| crystal | symmetry | theory | remark | energy of formation [eV per atom] |
|---|---|---|---|---|
| tetragonal Cu2CaSiSe4 | No. 121 | SevenNet-0 (machine-learned potential) | doubtful: it relaxed to a cell whose proportions differ from the given one's by over 8% | -0.69 |
| triclinic AlGaInBAs3N | No. 1 | DFT (r2SCAN) | - | -0.25 |